| compound | symmetry | functional | result |
|---|---|---|---|
| Al2AsSb | Pmm2 | PET-OMAD-S (machine-learned potential) | shear modulus (Hill average) 30.72 GPa; Young's modulus (Hill average) 78.21 GPa; Poisson's ratio (Hill average) 0.273; Vickers hardness (empirical estimate) 4.639 GPa; longitudinal speed of sound in a polycrystal 4.942 km/s; transverse speed of sound in a polycrystal 2.762 km/s |
| Bi2TaNbO8 | C2 | DFT-r2SCAN | mean electron mass 1.42 electron masses |